Relaxed structures from a DFT study of S on C's site at the C core of the 90° Shockley partial in SiC (F-43m)

They can include metastable forms and reference structures, such as a clean host or a free molecule. Learned potentials proposed many of the starting structures, and made any amorphous part.

The defect in the dipole's cell (C287SSi288, charge +2), relaxed in r2SCAN:
576
Lattice="15.0888 -15.1411 0.0158 16.9147 15.1411 -0.0209 0 0 12.3218" pbc="T T T"
C 8.444 -7.881 0.014
Si 15.609 -7.257 0.006
C 15.646 -5.363 0.006
C 20.929 -5.387 0.009
Si 22.711 -4.831 0.04
Si 6.604 -4.692 0.009
Si 17.428 -4.74 0.007
C 22.763 -2.923 0.048
C 27.856 -2.92 0.007
C 6.528 -2.803 0.004
C 17.537 -2.843 0.004
Si 2.88 -2.194 0.009
Si 14.03 -2.198 0.003
Si 19.321 -2.234 0.013
C 2.619 -0.307 0.03
C 14.293 -0.314 0.004
Si 0.818 0.322 0.002
Si 6.053 0.36 0.015
C 16.275 2.213 0
C 21.659 2.196 -0.001
C 27.27 2.157 0.001
Si 12.822 2.898 0
Si 18.064 2.856 0
C 18.152 4.739 0.002
C 23.547 4.68 0.026
C 12.869 4.763 0.005
Si 25.356 5.337 0.003
Si 14.628 5.379 0.003
Si 19.943 5.371 0.005
C 9.344 7.238 -0.002
C 14.639 7.256 0.004
C 19.967 7.26 0
Si 11.11 7.844 0.019
Si 16.402 7.892 -0.002
Si 21.758 7.894 0.004
C 11.089 9.71 0.047
C 16.367 9.777 -0.006
C 21.734 9.791 -0.006
Si 12.838 10.35 0.005
Si 18.131 10.413 -0.009
C 18.035 12.301 -0.018
Si 14.485 12.906 -0.018
Si 10.913 0.499 0.138
Si 23.552 2.765 0.071
Si 24.545 -2.338 0.167
Si 21.315 0.395 0.168
C 25.055 -0.503 0.586
Si 8.813 0.503 1.166
C 26.596 -0.497 1.309
C 9.413 -2.732 1.448
C 13.056 -12.934 1.543
Si 14.821 -12.294 1.548
C 14.741 -10.405 1.547
C 20.033 -10.368 1.53
Si 11.138 -9.8 1.55
Si 16.509 -9.773 1.546
C 11.133 -7.885 1.545
C 16.494 -7.885 1.545
C 21.78 -7.886 1.539
Si 12.933 -7.253 1.547
Si 18.262 -7.257 1.545
C 12.969 -5.352 1.547
C 18.293 -5.37 1.545
C 7.553 -5.296 1.545
Si 9.371 -4.659 1.507
Si 14.771 -4.731 1.548
C 20.147 -2.871 1.546
C 14.879 -2.837 1.549
Si 11.338 -2.152 1.526
Si 16.686 -2.207 1.546
C 22.163 -0.385 1.531
C 16.921 -0.317 1.533
Si 18.712 0.327 1.542
Si 30.19 0.314 1.512
C 3.263 2.229 1.532
C 13.647 2.219 1.541
C 18.948 2.209 1.538
C 8.45 2.317 1.466
Si 26.282 2.736 1.55
Si 4.985 2.901 1.515
Si 10.2 2.943 1.525
Si 15.418 2.854 1.543
C 15.495 4.738 1.542
C 20.84 4.733 1.549
C 26.245 4.668 1.536
C 10.222 4.793 1.538
Si 6.699 5.395 1.508
Si 11.991 5.377 1.544
Si 17.27 5.376 1.542
C 17.292 7.263 1.54
C 22.669 7.256 1.547
Si 13.752 7.871 1.546
Si 19.071 7.9 1.539
C 13.72 9.748 1.547
C 19.043 9.792 1.533
Si 15.47 10.396 1.535
Si 20.824 10.435 1.533
C 15.378 12.28 1.522
Si 17.118 12.932 1.522
C 16.896 14.822 1.518
Si 23.552 -7.309 1.554
Si 7.548 -7.225 1.557
C 23.552 -5.456 1.569
Si 20.064 -4.766 1.551
Si 25.303 -4.848 1.626
C 3.828 -2.811 1.553
Si 21.914 -2.288 1.572
Si 26.978 -2.332 1.552
Si 5.614 -2.143 1.566
C 5.34 -0.257 1.612
C 11.757 -0.301 1.589
Si 3.485 0.343 1.562
Si 13.496 0.329 1.56
Si 20.767 2.853 1.57
Si 22.656 5.341 1.568
C 11.993 7.241 1.556
C 25.27 -3 1.711
C 24.382 2.108 1.654
Si 23.934 0.244 1.868
C 9.094 -0.278 2.892
Si 8.603 -2.104 3.02
C 29.285 -0.336 3.006
Si 27.418 0.268 2.959
Si 7.58 2.944 3.014
C 7.583 4.8 3.042
C 15.718 -12.926 3.086
Si 17.469 -12.287 3.091
C 12.054 -10.421 3.086
C 17.398 -10.402 3.086
Si 13.839 -9.781 3.086
Si 19.152 -9.764 3.08
C 8.445 -7.882 3.094
C 13.827 -7.886 3.085
C 19.135 -7.888 3.083
Si 15.61 -7.258 3.085
Si 20.898 -7.281 3.081
Si 10.241 -7.228 3.082
C 15.648 -5.366 3.085
C 20.908 -5.418 3.087
C 10.26 -5.302 3.07
Si 22.673 -4.855 3.097
Si 12.083 -4.704 3.086
Si 17.43 -4.739 3.086
Si 6.656 -4.633 3.091
C 22.682 -3.022 3.092
C 27.855 -2.905 3.097
C 12.166 -2.805 3.096
C 17.535 -2.847 3.083
C 6.65 -2.668 3.09
Si 2.873 -2.196 3.087
Si 14.02 -2.192 3.093
Si 19.317 -2.226 3.087
C 2.628 -0.306 3.086
C 14.292 -0.308 3.114
C 19.54 -0.332 3.068
Si 0.831 0.324 3.069
Si 10.863 0.345 3.091
Si 16.088 0.328 3.096
Si 21.329 0.282 3.063
C 11.016 2.235 3.06
C 16.279 2.214 3.082
C 21.652 2.166 3.102
C 27.248 2.165 3.06
C 5.824 2.351 3.067
Si 29.042 2.823 3.057
Si 12.787 2.853 3.076
Si 18.07 2.855 3.084
C 12.848 4.733 3.083
C 18.156 4.743 3.081
C 23.546 4.686 3.126
Si 25.357 5.335 3.084
Si 9.346 5.392 3.075
Si 14.617 5.364 3.082
Si 19.948 5.379 3.088
C 9.344 7.248 3.085
C 14.632 7.245 3.084
C 19.976 7.275 3.08
Si 11.113 7.84 3.101
Si 16.398 7.886 3.08
Si 21.773 7.914 3.083
C 11.098 9.696 3.127
C 16.364 9.772 3.074
C 21.765 9.832 3.073
Si 12.836 10.354 3.092
Si 18.128 10.411 3.071
C 18.03 12.298 3.062
Si 14.475 12.917 3.052
Si 6.017 0.5 3.214
Si 23.536 2.77 3.185
Si 24.367 -2.353 3.262
C 23.854 -0.514 3.719
Si 8.108 0.509 4.25
C 22.319 -0.503 4.411
C 26.746 -0.38 4.538
C 8.44 2.319 4.549
C 13.042 -12.938 4.618
Si 14.815 -12.299 4.625
C 14.738 -10.409 4.627
C 20.032 -10.364 4.63
Si 11.156 -9.777 4.626
Si 16.508 -9.775 4.626
C 11.143 -7.872 4.621
C 16.492 -7.887 4.625
C 21.782 -7.881 4.621
Si 18.261 -7.259 4.623
Si 23.551 -7.291 4.638
Si 7.547 -7.226 4.634
Si 12.939 -7.247 4.624
C 12.975 -5.352 4.621
C 18.291 -5.375 4.625
C 23.551 -5.431 4.645
C 7.553 -5.299 4.631
Si 20.062 -4.772 4.624
Si 9.368 -4.661 4.622
Si 14.776 -4.731 4.624
C 20.141 -2.892 4.623
C 3.811 -2.83 4.621
C 14.887 -2.84 4.625
C 9.405 -2.734 4.618
Si 21.911 -2.333 4.614
Si 26.972 -2.274 4.625
Si 16.692 -2.205 4.624
Si 5.579 -2.144 4.627
C 16.935 -0.317 4.625
Si 3.424 0.335 4.645
Si 13.428 0.34 4.65
Si 18.727 0.322 4.611
Si 30.162 0.311 4.567
C 3.256 2.229 4.62
C 13.634 2.221 4.622
C 18.944 2.211 4.62
Si 20.765 2.839 4.623
Si 26.348 2.814 4.631
Si 4.981 2.907 4.619
Si 10.195 2.898 4.598
Si 15.414 2.851 4.62
C 15.492 4.737 4.622
C 20.837 4.731 4.627
C 26.282 4.714 4.618
C 10.219 4.764 4.609
Si 6.701 5.395 4.593
Si 11.986 5.366 4.625
Si 17.269 5.374 4.62
Si 22.648 5.353 4.645
C 11.992 7.232 4.636
C 17.29 7.261 4.619
C 22.666 7.264 4.627
Si 13.752 7.865 4.625
Si 19.068 7.898 4.619
C 13.723 9.74 4.624
C 19.039 9.786 4.612
Si 15.469 10.397 4.613
Si 20.818 10.426 4.612
C 15.375 12.287 4.598
Si 17.117 12.934 4.599
C 16.894 14.825 4.581
Si 25.31 -4.834 4.679
C 25.286 -2.978 4.73
Si 11.295 -2.154 4.651
C 5.167 -0.283 4.681
C 11.575 -0.27 4.695
C 24.56 2.143 4.733
Si 25.008 0.262 4.929
C 7.828 -0.285 5.96
Si 21.513 0.274 6.024
C 10.275 -5.327 6.149
Si 8.322 -2.137 6.092
C 19.636 -0.334 6.105
C 29.367 -0.339 6.122
Si 27.58 0.265 6.074
C 21.688 2.169 6.134
C 5.876 2.256 6.144
Si 29.053 2.833 6.15
Si 7.589 2.931 6.101
C 7.581 4.788 6.127
Si 9.347 5.38 6.147
C 18.034 12.301 6.143
Si 14.482 12.908 6.138
C 15.712 -12.926 6.168
Si 17.462 -12.286 6.17
C 12.058 -10.413 6.168
C 17.398 -10.397 6.167
Si 13.842 -9.777 6.168
Si 19.151 -9.746 6.162
C 8.446 -7.878 6.175
C 13.827 -7.882 6.166
C 19.14 -7.869 6.163
Si 15.611 -7.255 6.166
Si 20.909 -7.261 6.161
Si 10.246 -7.237 6.162
C 15.649 -5.362 6.166
C 20.933 -5.382 6.167
Si 22.705 -4.796 6.18
Si 6.604 -4.691 6.17
Si 12.092 -4.715 6.161
Si 17.433 -4.737 6.164
C 22.762 -2.901 6.186
C 27.855 -2.919 6.16
C 6.528 -2.803 6.165
C 12.197 -2.823 6.161
C 17.542 -2.843 6.164
Si 2.88 -2.193 6.17
Si 14.03 -2.198 6.164
Si 19.334 -2.222 6.151
C 2.619 -0.307 6.191
C 14.291 -0.314 6.165
Si 0.817 0.323 6.162
Si 16.079 0.327 6.151
Si 6.053 0.361 6.176
C 16.274 2.214 6.16
C 27.272 2.159 6.16
C 11.072 2.344 6.154
Si 23.548 2.776 6.21
Si 12.821 2.898 6.162
Si 18.067 2.855 6.152
C 18.152 4.74 6.162
C 23.55 4.69 6.184
C 12.869 4.764 6.166
Si 25.358 5.34 6.16
Si 14.628 5.38 6.164
Si 19.943 5.375 6.16
C 9.345 7.238 6.156
C 14.639 7.256 6.166
C 19.966 7.263 6.16
Si 11.111 7.842 6.176
Si 16.401 7.893 6.16
Si 21.757 7.896 6.164
C 11.091 9.707 6.2
C 16.367 9.777 6.155
C 21.734 9.793 6.155
Si 12.838 10.35 6.161
Si 18.131 10.414 6.152
Si 24.536 -2.333 6.314
Si 10.913 0.499 6.3
C 25.072 -0.512 6.729
Si 8.813 0.503 7.328
C 26.599 -0.499 7.467
C 9.413 -2.732 7.609
C 22.19 -0.367 7.633
Si 18.727 0.32 7.64
C 8.45 2.317 7.627
C 13.056 -12.934 7.703
Si 14.821 -12.294 7.708
C 14.741 -10.405 7.707
C 20.033 -10.368 7.69
Si 11.139 -9.798 7.709
Si 16.51 -9.773 7.707
C 11.134 -7.884 7.706
C 16.495 -7.884 7.706
C 21.78 -7.884 7.698
Si 12.934 -7.252 7.707
Si 18.264 -7.255 7.704
Si 23.552 -7.307 7.708
Si 7.549 -7.224 7.717
C 23.553 -5.453 7.714
C 12.97 -5.351 7.707
C 18.297 -5.368 7.705
C 7.553 -5.295 7.706
Si 20.069 -4.762 7.703
Si 9.371 -4.659 7.667
Si 14.772 -4.73 7.706
C 20.157 -2.867 7.701
C 3.828 -2.811 7.714
C 14.881 -2.836 7.71
Si 21.925 -2.278 7.702
Si 26.986 -2.334 7.705
Si 11.338 -2.152 7.688
Si 16.69 -2.206 7.699
Si 5.614 -2.143 7.727
C 16.928 -0.317 7.688
Si 3.485 0.344 7.723
Si 13.496 0.329 7.721
Si 30.186 0.314 7.666
C 3.263 2.229 7.692
C 13.647 2.22 7.703
C 18.956 2.205 7.688
Si 26.288 2.74 7.703
Si 4.985 2.902 7.676
Si 10.2 2.944 7.686
Si 15.418 2.854 7.702
Si 20.777 2.851 7.668
C 15.495 4.739 7.704
C 20.843 4.732 7.698
C 26.247 4.67 7.696
C 10.222 4.793 7.699
Si 22.657 5.344 7.721
Si 6.699 5.396 7.668
Si 11.99 5.377 7.705
Si 17.27 5.377 7.701
C 11.993 7.241 7.716
C 17.292 7.263 7.701
C 22.67 7.258 7.707
Si 13.751 7.871 7.706
Si 19.071 7.9 7.7
C 13.719 9.749 7.706
C 19.043 9.792 7.695
Si 15.469 10.396 7.695
Si 20.824 10.435 7.694
C 15.376 12.281 7.68
Si 17.116 12.932 7.681
C 16.893 14.823 7.676
Si 25.309 -4.86 7.774
C 25.283 -3.014 7.85
C 5.34 -0.257 7.773
C 11.757 -0.301 7.751
C 24.387 2.119 7.801
Si 23.963 0.267 7.946
Si 21.224 0.395 8.985
C 9.093 -0.278 9.054
Si 27.429 0.267 9.116
C 15.718 -12.926 9.247
C 12.053 -10.421 9.247
C 17.398 -10.402 9.247
Si 13.84 -9.781 9.246
Si 19.152 -9.765 9.241
C 13.827 -7.886 9.246
C 19.135 -7.888 9.243
Si 15.61 -7.258 9.245
Si 20.899 -7.285 9.24
Si 10.241 -7.228 9.243
C 15.648 -5.365 9.245
C 20.91 -5.417 9.246
C 10.26 -5.302 9.23
Si 22.683 -4.878 9.243
Si 12.083 -4.704 9.247
Si 17.429 -4.74 9.242
C 22.701 -3.024 9.244
C 17.539 -2.845 9.243
Si 2.872 -2.196 9.247
Si 19.319 -2.232 9.226
Si 8.603 -2.104 9.181
C 2.627 -0.306 9.246
C 19.535 -0.33 9.215
C 29.291 -0.336 9.165
Si 0.829 0.324 9.228
Si 16.093 0.328 9.248
C 11.016 2.236 9.221
C 16.283 2.214 9.239
C 21.64 2.195 9.246
C 27.246 2.163 9.22
C 5.824 2.351 9.228
Si 29.043 2.823 9.217
Si 7.579 2.944 9.175
Si 12.787 2.854 9.237
Si 18.073 2.854 9.232
C 12.848 4.734 9.244
C 18.158 4.741 9.239
C 7.582 4.8 9.203
Si 25.359 5.336 9.243
Si 9.345 5.393 9.234
Si 14.617 5.365 9.243
Si 19.951 5.374 9.242
C 9.343 7.249 9.243
C 14.631 7.245 9.245
C 19.977 7.271 9.24
Si 16.397 7.886 9.24
Si 21.773 7.912 9.244
C 16.363 9.772 9.235
C 21.765 9.831 9.234
Si 18.128 10.411 9.232
C 18.029 12.298 9.223
Si 14.478 12.916 9.212
Si 17.469 -12.287 9.251
C 8.445 -7.882 9.254
Si 6.656 -4.634 9.252
C 27.857 -2.905 9.257
C 12.168 -2.805 9.257
C 6.65 -2.669 9.251
Si 14.022 -2.191 9.252
C 14.296 -0.307 9.274
Si 10.863 0.345 9.252
Si 23.544 2.777 9.331
C 23.546 4.685 9.284
Si 11.113 7.839 9.262
C 11.097 9.695 9.287
Si 12.837 10.354 9.252
Si 24.418 -2.409 9.392
Si 6.016 0.5 9.375
C 24.081 -0.524 9.75
Si 8.108 0.509 10.411
S 22.432 -0.443 10.574
C 26.789 -0.382 10.713
Si 30.165 0.31 10.728
C 8.44 2.319 10.71
C 16.895 14.825 10.742
C 13.041 -12.939 10.78
Si 14.815 -12.3 10.786
C 14.737 -10.41 10.788
C 20.032 -10.365 10.791
Si 11.156 -9.777 10.788
Si 16.506 -9.778 10.787
C 11.143 -7.873 10.782
C 16.489 -7.889 10.786
C 21.782 -7.883 10.782
Si 18.257 -7.266 10.784
Si 23.553 -7.298 10.799
Si 7.547 -7.228 10.795
Si 12.939 -7.248 10.784
C 12.975 -5.352 10.782
C 18.281 -5.381 10.786
C 23.551 -5.433 10.807
C 7.552 -5.301 10.792
Si 20.047 -4.804 10.786
Si 25.316 -4.842 10.845
Si 9.368 -4.662 10.783
Si 14.775 -4.731 10.785
C 20.117 -2.904 10.787
C 3.811 -2.83 10.782
C 14.888 -2.84 10.785
C 9.406 -2.735 10.779
Si 21.894 -2.562 10.8
Si 26.987 -2.279 10.793
Si 11.295 -2.154 10.812
Si 16.693 -2.205 10.783
Si 5.579 -2.144 10.788
C 5.166 -0.283 10.841
C 16.939 -0.317 10.783
Si 3.423 0.335 10.805
Si 13.431 0.34 10.809
Si 18.717 0.336 10.763
C 3.256 2.229 10.781
C 13.636 2.221 10.782
C 18.939 2.213 10.78
Si 20.746 2.846 10.782
Si 26.352 2.817 10.792
Si 4.981 2.907 10.78
Si 10.194 2.898 10.759
Si 15.416 2.851 10.779
C 15.493 4.736 10.782
C 20.837 4.729 10.788
C 26.279 4.712 10.78
C 10.218 4.765 10.77
Si 22.648 5.349 10.807
Si 6.701 5.393 10.754
Si 11.985 5.367 10.787
Si 17.27 5.372 10.78
C 11.991 7.234 10.799
C 17.291 7.259 10.78
C 22.666 7.26 10.789
Si 13.751 7.865 10.787
Si 19.069 7.895 10.779
C 13.721 9.741 10.786
C 19.039 9.784 10.772
Si 15.468 10.397 10.774
Si 20.818 10.425 10.773
C 15.375 12.287 10.76
Si 17.117 12.933 10.76
C 25.293 -2.981 10.897
C 11.576 -0.27 10.855
C 24.55 2.131 10.894
Si 25.089 0.28 11.112
C 7.828 -0.285 12.121
C 15.711 -12.927 12.329
Si 17.462 -12.287 12.332
C 12.056 -10.414 12.329
C 17.397 -10.398 12.328
Si 13.842 -9.778 12.329
Si 19.15 -9.749 12.323
C 13.826 -7.883 12.327
C 19.138 -7.872 12.325
Si 20.908 -7.27 12.325
Si 10.245 -7.238 12.324
C 10.275 -5.328 12.31
Si 12.092 -4.715 12.322
C 12.197 -2.824 12.322
Si 8.322 -2.137 12.253
C 19.595 -0.331 12.28
C 29.38 -0.34 12.29
Si 16.081 0.327 12.315
Si 27.602 0.265 12.252
C 5.876 2.255 12.304
C 11.072 2.345 12.314
Si 29.054 2.834 12.312
Si 7.589 2.93 12.262
C 7.581 4.788 12.289
Si 9.347 5.38 12.309
